{"formula": "gas-phase silylation ScCp2Cl + SiH4 → Sc(SiH3)Cp2 + HCl", "xc": "ωB97X-D3(BJ)", "Δ_rS(298 K, 1 bar) [J/(mol K)]": 5.0, "zero-point vibrational energy contribution to the heat of reaction [kJ mol⁻¹]": -6.2}
{"formula": "TiCl4 on clean IrO2(110)", "case": "not dissociated, surface concentration 0.83E14 cm-2", "xc": "r2SCAN+rVV10", "remark": "partly dissociated, with a bond stretched by over 18%; the thin slab distorts; at best metastable, as a reacted form is lower in r2SCAN+rVV10", "distortion energy of the surface on adsorption [eV]": 1.22, "deformation energy of the adsorbate [eV]": 2.68, "adsorbate-surface interaction energy relative to the deformed fragments [eV]": -6.09, "nonlocal dispersion component of E_ads [eV]": -0.64, "ΔZPE_ads [eV]": 0.02, "highest harmonic vibrational frequency of the adsorbate [1/cm]": 500}
{"formula": "Ru2Al3", "sg": "I4/mmm, tetragonal", "case": "migration of a lattice Al atom into a neighboring V_Al site, 2.77 Å hop from Wyckoff site 2a to Wyckoff site 4e on the Al sublattice, jump vector (0, 0, -0.19) in fractional coordinates", "xc": "r2SCAN + a wind-force scattering model", "remark": "this method missed its lab check; its sign is often wrong in transition metals", "K (= Z*_w·ρ, j ∥ jump direction, negative along the electron flow) [μΩ cm]": -92}
{"formula": "Si0.5Ge0.5(100)-(2×1) with one H per dimer atom, after I substitution of 6.5 H per nm²", "case": "reaction H(surface) + 1/2 I2(g) → I(surface) + 1/2 H2(g), 1.23 nm^2 surface supercell", "xc": "r2SCAN+rVV10", "remark": "this method missed its lab check on metals; one random arrangement of the alloy", "cumulative average reaction energy up to this coverage, starting from zero [eV]": -0.90}
{"formula": "Mo (molybdenum)", "sg": "Im-3m, cubic", "case": "interstitial C-C pair, supercell size: 108 sites", "xc": "DFT (r2SCAN)", "remark": "not checked against measurements; the interaction reaches far, so further shells and periodic images may matter", "binding energy of the lowest-energy configuration found (positive = attractive) [eV]": 0.365}
{"formula": "Si(111):F with one F per top Si", "case": "etch step (*Si)3SiF + H(g) → (*Si)2SiHF + *Si• (H• breaking the Si-Si back bond), 1.15 nm^2 surface supercell", "xc": "r2SCAN+rVV10", "remark": "the saddle may be that of another motion", "ZPE correction to the activation energy from the adsorbed state [eV]": 0.01, "ZPVE correction to the saddle-point energy relative to isolated reactants [eV]": 0.04}
{"formula": "first intermediate in the aqueous cleavage of the Si-H bond of Si(OSiH3)2(SiH3)-H (a cluster model of silicon's native oxide) by HF2⁻", "case": "3 further explicit waters, etchant at 1 mol/L, associative path; at this point: adduct", "xc": "ωB97M-V/SMD//B3LYP-D4", "Si-H WBO (bond to leaving group)": 0.86, "IAO-derived charge of the silicon center [e]": 1.20, "intrinsic atomic orbital (IAO) charge of the departing hydrogen [e]": -0.20}
{"formula": "Σ39 (752)[-111] symmetric tilt grain boundary in bcc Ta", "xc": "DFT (PBEsol)", "remark": "not checked against measurements", "work of separation (W_sep) [J/m²]": 4.32}
{"formula": "low-density a-InGaZnO4 (ρ = 5.53 g/cm³)", "case": "O atom (neighbours Ga at 1.89 Å (which has 4 O), Ga at 1.90 Å (4 O), Ga at 1.97 Å (4 O); 3.83 Å from the defect) at an O vacancy (charge +2; the missing O was bonded to 2 In and 1 Ga; nearest metals In at 2.5 Å, Ga at 3.0 Å, In at 3.0 Å, Zn at 3.1 Å and In at 3.3 Å)", "xc": "LAK ΔSCF on r2SCAN geometries", "remark": "not checked against measurements; a learned potential made the glass; without the cell's charged background, about 0.2 eV higher per unit of positive charge", "O 1s XPS binding energy shift vs. the mean over O atoms in the defect-free film [eV]": 0.66}
{"formula": "oxidative attack of aqueous HO2⁻ on the Ge–Si bond of the Ge(GeH3)2(OH)–SiH3 cluster model of SiGe", "case": "explicit solvation by 3 extra waters, 1 molar etchant, oxidation in more than one elementary step", "xc": "ωB97M-V/SMD//B3LYP-D4", "remark": "this method missed its lab check; no saddle was found, so a constrained structure stands in for it", "E_el(TS2, Ge–Si cleavage) − E_el(separated reactants) [kJ mol⁻¹]": -54.3}
{"formula": "pristine Ru(0001)", "case": "reaction SiH3(NiPr2) → SiH2(NiPr2)* + H* (SiH3(NiPr2) = (diisopropylamino)silane) at a full inhibitor layer of (dimethylamino)trimethylsilane (bound by SiMe3(NMe2) → SiC5H14N* + ½ H2; 1.9 per nm²), less one molecule per cell,, lateral cell area 1.57 nm², under 10 Pa of gas", "xc": "transition-state theory on optB88-vdW//r2SCAN+rVV10", "remark": "not checked against measurements; an upper limit; with estimated vibrations", "log10 of the site-normalized net reaction rate in s⁻¹ at 150 °C, with competing channels neglected": 4.3, "log10 of the site-normalized net reaction rate in s⁻¹ at 250 °C, with competing channels neglected": 4.3, "log10 of the site-normalized net reaction rate in s⁻¹ at 350 °C, with competing channels neglected": 4.3}
{"formula": "amorphous In-Ga-Zn-O (In:Ga:Zn = 1:1:4)", "case": "In atom (bonded to 4 O; to 5 O without the defect; 1.59 Å from the defect) at an O vacancy holding one H (charge -1; as H on metal; the missing O was bonded to 1 In, 1 Ga and 2 Zn; nearest metals Zn at 1.6 Å, In at 1.6 Å, Zn at 2.1 Å, Zn at 2.4 Å and Ga at 2.9 Å)", "xc": "HSE06 on r2SCAN geometries", "remark": "such values missed their lab check, which had only other elements; a learned potential made the glass; it may ionize in a larger cell; metals trap two of the electrons, and in HSE06 such forms are almost never as stable as charge +1; the sign means little, as η is near 1", "¹¹⁵In nuclear quadrupole coupling constant (C_Q) [MHz]": 220}
{"formula": "CaZrO3 perovskite", "case": "(001) epilayer, biaxial strain +3%, SG Cc", "xc": "r2SCAN+rVV10", "remark": "not checked against measurements", "ΔE_strain relative to the unstrained structure [meV per formula unit]": 140.7, "mean in-plane stress (positive for tension) [GPa]": 5.9}
{"formula": "an extra Cu atom in amorphous Y2Si2O7", "case": "Fermi level at mid-gap", "xc": "r2SCAN+rVV10 on r2SCAN geometries", "remark": "not checked against measurements; a learned potential made the glass", "energetically favoured charge state [e]": 1}
{"formula": "amorphous Al2O3 on an amorphous InGaZnO4 substrate", "case": "added F atom (bonded to 1 Ga at 1.91 Å and 1 Zn at 2.09 Å with an angle of 115°; 2.3 Å into the amorphous InGaZnO4 from the interface) at an O vacancy with added F (charge +1; 2.3 Å into the amorphous InGaZnO4 from the interface) in a stack", "xc": "HSE06 ΔSCF", "remark": "atoms' shifts narrowly missed their lab check; one small model of the interface", "F 1s binding energy relative to the valence band maximum of amorphous InGaZnO4, calibrated to one measured peak [eV]": 682.97}
{"formula": "amorphous In-Ga-Zn-O (In:Ga:Zn = 2:1:1)", "case": "O atom (bonded to 2 In and 2 Zn; 2.83 Å from the defect) at interstitial H (charge -1; as a hydroxyl; nearest metals Ga at 2.3 Å, Zn at 2.5 Å, In at 2.7 Å, In at 2.8 Å and Zn at 2.8 Å)", "xc": "DFT (r2SCAN)", "remark": "not checked against measurements; a learned potential made the glass; it may ionize in a larger cell; metals trap two of the electrons, and in HSE06 such forms are almost never as stable as charge +1; includes a lasting rearrangement of the glass; without the cell's charged background, about 0.2 eV higher per unit of positive charge; with the core hole its sign may differ", "initial-state O 1s core-level shift (CLS) from the mean O binding energy in the defect-free film [eV]": -0.05, "initial-state O 1s core-level binding energy shift relative to the same atom in the defect-free structure [eV]": -0.12}